First-principles data

At the PBE level, Sn3Si4Ge7 (R3m) shows a lattice parameter a of 4.144 Å, a cell parameter along the c axis of 71.20 Å, a density of 4.595 g/cm^3, an average nearest-neighbor distance of 2.496 Å, a shortest Si–neighbor distance in the first coordination shell of 2.415 Å and a longest Si bond length in the first coordination shell of 2.505 Å. At the r2SCAN level, In3PAs2 (C222_1) shows a lattice parameter a of 6.042 Å, a lattice constant b of 18.11 Å, a cell parameter along the c axis of 6.041 Å, a density of 5.279 g/cm^3 and an average nearest-neighbor distance of 2.591 Å. At the r2SCAN level, Ta3WN4 (Imm2) (+2% biaxial strain in the (010) plane) shows a lattice parameter a of 2.989 Å, a lattice constant b of 11.41 Å, a cell parameter along the c axis of 5.159 Å, a density of 14.78 g/cm^3, an average nearest-neighbor distance of 2.230 Å and a shortest Ta–neighbor distance in the first coordination shell of 2.224 Å. According to PBE+U, Li2V3O4F4 (Pm) has a lattice parameter a of 4.990 Å, a lattice constant b of 3.055 Å, a cell parameter along the c axis of 9.803 Å and an angle β between the conventional lattice vectors a and c of 92.10 deg. According to PBEsol, Cu2Cd3P10 (R3m) has a lattice parameter a of 7.386 Å, a cell parameter along the c axis of 17.96 Å, a density of 4.544 g/cm^3, an average nearest-neighbor distance of 2.274 Å, a shortest P–neighbor distance in the first coordination shell of 2.184 Å and a longest P bond length in the first coordination shell of 2.300 Å. At the PBEsol level, MgZn4O5 (R3m) (under an applied pressure of 10 GPa) shows a lattice parameter a of 3.163 Å, a cell parameter along the c axis of 38.56 Å, a density of 5.456 g/cm^3, an average nearest-neighbor distance of 1.931 Å, a shortest Mg–neighbor distance in the first coordination shell of 1.921 Å and a longest Mg bond length in the first coordination shell of 1.930 Å. In the lab, RuSi (FeSi type (B20), P213) at ambient pressure shows a = 4.73 Å. In the lab, RuSi (cubic, T^4, P213) at ambient pressure shows a density of 8.3 g/cm³. According to PBE, B20 RuSi (under an applied pressure of 4.5 GPa) has a lattice parameter a of 4.703 Å, a density of 8.250 g/cm^3, an average nearest-neighbor distance of 2.385 Å and a shortest Ru nearest-neighbor distance of 2.385 Å. According to PBE, InGa4AsSb4 (R3m) has a lattice parameter a of 4.393 Å, a cell parameter along the c axis of 53.93 Å, a density of 5.282 g/cm^3 and an average nearest-neighbor distance of 2.655 Å. In the lab, unstrained SiO2 (quartz (low, below 573 C), P3121) shows a = 4.913, c = 5.404 Å. In the lab, unstrained SiO2 (β-quartz (low-temperature form, trigonal), P3121) shows a density of 2.65 g/cm³ (293 K). At the PBE level, α-quartz SiO2 (P3121) (-0.75% biaxial strain in the (0001) plane) shows a lattice parameter a of 4.985 Å, a cell parameter along the c axis of 5.528 Å, a density of 2.516 g/cm^3, an average nearest-neighbor distance of 1.636 Å, a shortest O–neighbor distance in the first coordination shell of 1.636 Å and a longest O bond length in the first coordination shell of 1.639 Å. Measurements on Nb3Pt (Pm-3n) find a = 5.153 Å and a density of 11.5 g/cm³. According to PBEsol, A15 Nb3Pt (Pm-3n) has a lattice parameter a of 5.127 Å, a density of 11.68 g/cm^3, an average nearest-neighbor distance of 2.639 Å, a shortest Pt–neighbor distance in the first coordination shell of 2.866 Å and a longest Pt bond length in the first coordination shell of 2.866 Å. In the lab, BiSb (R-3m) shows a density of 8.392 g/cm³ (284.15 K, specific gravity of Bi-Sb alloy). At the PBEsol level, BiSb (P2/c) shows a lattice parameter a of 4.550 Å, a lattice constant b of 8.869 Å, a cell parameter along the c axis of 7.675 Å, a density of 8.486 g/cm^3, an average nearest-neighbor distance of 2.966 Å and an angle β between the conventional lattice vectors a and c of 123.3 deg. At the r2SCAN level, Ta3W3N4 (P4mm) shows a lattice parameter a of 3.030 Å, a cell parameter along the c axis of 12.73 Å, a density of 16.34 g/cm^3, an average nearest-neighbor distance of 2.188 Å, a shortest N–neighbor distance in the first coordination shell of 2.171 Å and a longest N bond length in the first coordination shell of 2.293 Å.